Computed values

DFT-r2SCAN run on 6H-perovskite Ba3LaRu2O9, Cl replacing O (Cl_O) (6-fold site), 1-in-18 replacement finished: cell parameter a = 6.036 Å, cell parameter along the c axis = 14.78 Å, average distance from the impurity site to the 2 nearest atoms = 2.497 Å, per-atom volume change ΔV/V0 = 2.327 %